r2SCAN gives orthorhombic BaYAgTe3 (Cmcm) a theoretical least direct gap of 1.38 eV. r2SCAN predicts that NaPuO3 (Pnma) has a formation energy of -2.73 eV/atom. G0W0 from r2SCAN predicts that double perovskite La2MgZrO6 (against: GaAs) has a theoretical band gap by G0W0 of 7.16 eV. r2SCAN predicts that tetragonal CaCu2O4 (I4_1/a) has a theoretical band gap of 0.97 eV. r2SCAN gives tetragonal Fe6CoSb4 (P4/mmm) a formation energy of 0.18 eV/atom. the study of adsorption in HSE06 (starting from r2SCAN's structures) predicts that the (001) surface of Zr2TaCN2 (I4/mmm) has an adsorption energy of H by HSE06 of 0.03 eV. r2SCAN+rVV10 gives the (131) surface of BaIrSb2 (Cmcm) a surface energy of 0.85 J/m2. HSE06 predicts that monoclinic Hf3TiGe7TcF32 (Cm) has a theoretical band gap of 3.18 eV.